First-principles data

crystal & system & method & remark & result \\
\hline
isolated Co⁰–In⁰ atom pair & energies in the center-of-mass system, collision at zero impact parameter, lowest state found & scalar-relativistic MP2 & not checked against measurements; far from CCSD(T), as second order isn't enough & distance of closest approach r_0 at E = 10 eV 1.583 angstrom \\
oxygen vacancy in amorphous Ga–Zn–O (Ga:Zn = 1:1) & number of atoms: 162, sample index: 7, Fermi level: CBM, reference: ½O₂ & DD-PBE0 & a learned potential made the glass; not checked against measurements & ΔE_f(min) + ΔE_m(long-range) for charge state +2 6.25 eV \\
monoclinic gallium(III) oxide & Fe_Ga center, 1×10²⁰ cm⁻³ neutral defects on octahedrally coordinated Ga sites, 5 unpaired spins each & r²SCAN + T-matrix and Boltzmann transport & this method missed its lab check; leaves out scattering by the defect's spin or reorientation; the change in the bonds probably reaches beyond the atoms calculated & average rate of phonon scattering by defects at 1.5 THz 0.056 ns⁻¹; average rate of phonon scattering by defects at 2 THz 0.17 ns⁻¹; average rate of phonon scattering by defects at 3 THz 0.61 ns⁻¹; average rate of phonon scattering by defects at 4 THz 2.8 ns⁻¹; average rate of phonon scattering by defects at 6 THz 2.9 ns⁻¹ \\
HN(CH₃)₂* → N(CH₃)₂* + H* on Mo(321) & - & r²SCAN+rVV10//rev-vdW-DF2 & not checked against measurements & reaction energy with each species adsorbed separately -1.34 eV \\